## tetragonal KN3
r²SCAN results
highest polar longitudinal frequency: 2168 cm-1

## CoSeO4·H2O (space group C2/c)
r²SCAN+U and HSE06 results
highest polar longitudinal frequency: 3395 cm-1

## LaMgAuP2 (space group P3m1)
r²SCAN results
highest polar longitudinal frequency: 356 cm-1

## BaSrMgAs2 (space group Cmc2_1)
r²SCAN and r²SCAN+rVV10 results
highest polar longitudinal frequency: 294 cm-1

## Al4CON2 (space group I-42m)
r²SCAN results
highest polar longitudinal frequency: 945 cm-1

## MgSiP2 (space group Pna2_1)
r²SCAN results
highest polar longitudinal frequency: 532 cm-1

## CaFe2(P2O7)2 (space group P-1)
r²SCAN+U and HSE06 results
highest polar longitudinal frequency: 1295 cm-1

## Tl3VS4 (space group I-43m)
r²SCAN and r²SCAN+rVV10 results
highest polar longitudinal frequency: 486 cm-1

## AgBS2 (space group P2_1)
r²SCAN results
highest polar longitudinal frequency: 919 cm-1

## GeAsTe (space group Pnna)
r²SCAN and r²SCAN+rVV10 results
highest polar longitudinal frequency: 286 cm-1

## GdFe3(BO3)4 (space group R32)
r²SCAN+U and HSE06 results
highest polar longitudinal frequency: 1426 cm-1

## ZrGeTe4 (space group Cmc21)
r²SCAN and r²SCAN+rVV10 results
highest polar longitudinal frequency: 240 cm-1

## SrCo2F6 (space group P-31m)
r²SCAN+U and HSE06 results
highest polar longitudinal frequency: 486 cm-1

## Cs3Ho2Br9 (space group R-3c)
r²SCAN and r²SCAN+rVV10 results
highest polar longitudinal frequency: 210 cm-1

## Ca3Si2P4 (space group P21/c)
r²SCAN results
highest polar longitudinal frequency: 516 cm-1

## Na3Co(CO3)2Cl (space group Fd-3)
r²SCAN+U and HSE06 results
highest polar longitudinal frequency: 1512 cm-1

## Ag2CuZnF6 (space group P2_1/c)
r²SCAN and HSE06 results
highest polar longitudinal frequency: 531 cm-1

## CsBrO3 (space group R3m)
r²SCAN results
highest polar longitudinal frequency: 832 cm-1

## MgP4O11 (space group P2_1/c)
r²SCAN results
highest polar longitudinal frequency: 1424 cm-1

## Ba2NbF8 (space group Cm)
r²SCAN and HSE06 results
highest polar longitudinal frequency: 609 cm-1

## Ca2ZrSi4O12 (space group P2_1/m)
r²SCAN results
highest polar longitudinal frequency: 1199 cm-1

## Ag3Sn2Si3P6 (space group I-43m)
r²SCAN results
highest polar longitudinal frequency: 479 cm-1

## SnSb2Te4 (space group R-3m)
r²SCAN and r²SCAN+rVV10 results
highest polar longitudinal frequency: 162 cm-1

## RbCu2TaTe4 (space group Ama2)
r²SCAN and r²SCAN+rVV10 results
highest polar longitudinal frequency: 233 cm-1